{"compound": "α-cristobalite SiO2(101) surface with 4.9 single silanol groups/nm²", "system": "reaction O-H* + Ge2H6 → O-GeH3* + GeH4 (first ligand exchange; GeH3 = germyl), 1.63 nm² supercell", "method": "transition-state theory on HSE06-D3(BJ)//r2SCAN+rVV10", "remark": "r2SCAN+rVV10 missed its lab check on barriers", "log10 of the pseudo-first-order rate constant (s⁻¹) for reaction of a free site with the gas at 1 Torr and 100 °C": -19.5, "log10 of the pseudo-first-order rate constant (s⁻¹) for reaction of a free site with the gas at 1 Torr and 200 °C": -15.2, "log10 of the pseudo-first-order rate constant (s⁻¹) for reaction of a free site with the gas at 1 Torr and 300 °C": -12.4, "log10 of the pseudo-first-order rate constant (s⁻¹) for reaction of a free site with the gas at 1 Torr and 400 °C": -10.4, "base-10 logarithm of the forward reaction rate constant (s⁻¹) from the adsorbed complex at 100 °C": -14.1, "base-10 logarithm of the forward reaction rate constant (s⁻¹) from the adsorbed complex at 200 °C": -8.8}
{"compound": "F-terminated Ge(110) (one F per surface Ge atom)", "system": "etch step (*Ge)(*GeF)2GeF + HCl(g) → (*Ge)(*GeF)GeClF + *GeHF (HCl breaking the Ge-Ge chain bond), 1.36 nm² surface cell", "method": "transition-state theory on rev-vdW-DF2//r2SCAN+rVV10", "remark": "r2SCAN+rVV10 missed its lab check on barriers", "log₁₀[r(1 Torr, 25 °C)/s⁻¹] for reaction from the gas phase (r per free site)": -18.6, "log₁₀[r(1 Torr, 250 °C)/s⁻¹] for reaction from the gas phase (r per free site)": -9.5, "log₁₀[r(1 Torr, 600 °C)/s⁻¹] for reaction from the gas phase (r per free site)": -4.5, "log10 k (k in s⁻¹, reaction from the adsorbed state, 25 °C)": -13.2, "log10 k (k in s⁻¹, reaction from the adsorbed state, 250 °C)": -2.4, "log10 k (k in s⁻¹, reaction from the adsorbed state, 600 °C)": 3.4}